We ran r2SCAN on the (11-20) surface of YAgS2 in P3m1 (10.0 Å film) and found that its electron affinity is 2.79 eV.

When neutral germanium on the indium site in Sr5InGe2 in Fmmm (32-atom supercell, referenced to the pure elements) is calculated with PET-MAD-S 1.6 (machine-learned potential), the defect formation energy is -0.46 eV.

We ran BEEF-vdW on TaPd9In2 in I4/mmm and found that its density of states within about 0.4 eV of the Fermi level is 0.379 states/eV per atom.

We ran SG4 on NbPd5Al in P4/mmm and found that its density of states within about 0.4 eV of the Fermi level is 0.503 states/eV per atom.

When an isolated sheet of Ag2TeI6 in P-31m (1-layer) is calculated with PBEsol+D3(BJ), the theoretical band gap is 1.58 eV.

We ran HSE06 on KIBr2 in R-3m and found that its mean electron mass is 0.67 m_e.

When a neutral Kr interstitial in Hf4AuC2S in P-6m2 (32-atom cell) is calculated with r2SCAN, the density of states within about 0.4 eV of the Fermi level is 0.309 states/eV per atom.

When the (110) surface plane of Ti2MoNi in P4/mmm (film thickness 4.4 Å) is calculated with LDA (remark: doubtful: it includes the strain energy of another functional's geometry), the surface energy is 2.33 J/m2.

When WMoNi2 in P4/mmm is calculated with r2SCAN, the lattice constant a is 3.725 Å and the lattice constant c is 3.745 Å.

When a sheet of LuScS2Br2 in Pmm2 (1 layer) is calculated with r²SCAN+D3(BJ), the cleavage energy is 0.23 J/m2.

When molybdenum on the niobium site (site 1 of 2) in ZrNb2WN4 in P3m1 (substitution level 1/8) is calculated with r²SCAN+SOC (remark: doubtful: it includes the strain energy of another functional's geometry), the substitution energy is 1.85 eV.

We ran LDA on the (110) surface of ScHfCo2 in P4/mmm (4.4 Å film) and found that its density of states within about 0.2 eV of the Fermi level is 0.996 states/eV per atom and its largest spin moment on one atom is 0.000 μB.

We ran TASK on NiBiAsO5 in P-1 and found that its largest spin moment on one atom is 1.729 μB.

We ran LDA on orthorhombic chromium monoboride and found that its density of states within about 0.2 eV of the Fermi level is 0.666 states/eV per atom and its mean Fermi velocity is 3.440 10⁵ m/s.

When the (11-20) surface plane of Sc2ZrN2 in R-3m (film thickness 8.0 Å) is calculated with PBEsol, the density of states within about 0.2 eV of the Fermi level is 0.731 states/eV per atom.

When the (001) surface of IrSbP in P21/c (8.6 Å film) is calculated with WC (remark: doubtful: it includes the strain energy of another functional's geometry), the surface energy is 1.49 J/m2.